compound & space group & system & functional & WF [eV] \\
\hline
Zr$_{2}$Ta$_{3}$Ge$_{4}$ & P2$_{1}$/c & (010) face, 10.4 Å thin film & r2SCAN+SOC & 3.62 \\
Y$_{5}$Ir$_{2}$ & - & slab model of the (001) surface, ~7 Å thick, outermost Ir replaced by Ru & DFT-PBEsol & 3.27 \\